{"formula": "ZrHfSr2Sb4", "sg": "P2/m", "xc": "r2SCAN meta-GGA", "volume [Å³/atom]": 30.3}
{"formula": "Cu3Ag2F8", "sg": "C2/m", "case": "(110) surface, 5.1 Å slab", "xc": "r2SCAN+rVV10", "remark": "doubtful: it includes the strain energy of another functional's geometry", "surface energy [J/m2]": 0.39}
{"formula": "MgS2C2O6F6", "sg": "R-3", "case": "ultrathin sheet, 2-layer-thick film", "xc": "HSE06+D3", "computed band gap [eV]": 8.84}
{"formula": "CdI2 (cadmium diiodide)", "sg": "P-3m1", "case": "ultrathin sheet, layer count 1", "xc": "DFT-LDA", "ionization energy [eV]": 6.41}
{"formula": "Mo8W2Ta", "sg": "C2/m", "case": "(001) surface, 5.9 Å slab", "xc": "HSE06 hybrid DFT", "density of states within about 0.2 eV of the Fermi level [states/eV per atom]": 0.768}
{"formula": "RbAg2Cl3", "case": "(010) film, about 8 Å thick (on the ordered crystal's own axes), with Na for the outermost Ag", "xc": "HISS", "electron affinity [eV]": 1.76}
{"formula": "NiC2O4", "sg": "P21/c", "case": "neutral Ni vacancy, 28-atom cell", "xc": "r2SCAN meta-GGA", "remark": "not the ground state", "mean outward shift of the defect site's first shell of neighbours [Å]": 0.131, "largest shift of a host atom [Å]": 0.200}
{"formula": "Mg2Rh", "sg": "Cmcm", "xc": "PET-OMAD-S (machine-learned potential)", "remark": "without LO-TO splitting", "highest zone-center phonon frequency [cm-1]": 394}
{"formula": "GaIn2AgSc4", "sg": "R-3m", "xc": "PET-OMAD-S (machine-learned potential)", "bulk modulus [GPa]": 76}
{"formula": "In6MgCa2", "sg": "P-3m1", "xc": "TM", "remark": "doubtful", "density of states within about 0.2 eV of the Fermi level [states/eV per atom]": 0.395}
{"formula": "AuLa2LiO2Se2", "sg": "P-4m2", "case": "Cd_Li center, 1 of 4 replaced", "xc": "DFT (PBEsol)", "substitution energy [eV]": 2.69}
{"formula": "Rh3Ir", "sg": "I4/mmm", "xc": "DFT (PBEsol)", "formation energy [eV/atom]": -0.02}